Q: What does PET-OMat-S (machine-learned potential) give for a Ga-on-Ag substitution (9-fold site) in MgYAg (P31m) (on 1 of 9 sublattice sites)?
A: The substitutional energy is -0.71 eV.

Q: What does PET-OMAD-S+D3(BJ) (machine-learned potential) give for a Si-on-Ga substitution in ordered In0.5Ga0.25Al0.25As (R3m) (on 1 of 4 sublattice sites)?
A: The substitutional energy is 0.83 eV.

Task: estimate the DFT (r2SCAN) result for a Cu-on-Zn substitution (site 3 of 3) in MgHg2Zn3S6 (Cm) (on 1 of 6 sublattice sites).
Answer: substitutional energy 1.88 eV

Task: estimate the DFT (r2SCAN) result for a N-on-O substitution (site 1 of 6) in LaGd3O6 (Pm) (on 1 of 18 sublattice sites) (remark: doubtful: it includes the strain energy of another functional's geometry).
Answer: substitutional energy 5.24 eV

Task: estimate the DFT (r2SCAN) result for an Al-on-In substitution in wurtzite InN (on 1 of 18 sublattice sites).
Answer: substitutional energy -2.68 eV

Q: What does PET-OMat-S (machine-learned potential) give for a Hg-on-Ga substitution in ordered CuIn0.5Ga0.5Se2 (I-4) (on 1 of 4 sublattice sites)?
A: The substitutional energy is 1.12 eV.

Q: What does DFT (r2SCAN) give for a Cu-on-Be substitution in Be3P2 (Ia-3) (on 1 of 24 sublattice sites) (remark: doubtful)?
A: The substitutional energy is 0.64 eV.

Q: What does DFT (r2SCAN) give for an In-on-Hg substitution in defect chalcopyrite HgGa2S4 (on 1 of 5 sublattice sites)?
A: The substitutional energy is 0.11 eV.

Task: estimate the DFT (PBE) result for a Zn-on-In substitution in InBP2 (P-4m2) (on 1 of 8 sublattice sites).
Answer: substitutional energy -0.66 eV

Q: What does DFT (r2SCAN) give for an Al-on-Si substitution (site 6 of 7) in Si7Ge6Sn (Cm) (on 1 of 21 sublattice sites) (remark: doubtful: it includes the strain energy of another functional's geometry)?
A: The substitutional energy is 0.10 eV.

Task: estimate the MS2 result for Al substituting for Pb in a sheet of PbSb2Te4 (1 in 4) (remark: doubtful: it includes the strain energy of another functional's geometry).
Answer: substitutional energy 0.58 eV

Q: What does DFT (PBE) give for In on a lattice site in fcc Ti (on 1 of 27 sublattice sites)?
A: The substitutional energy is -0.76 eV.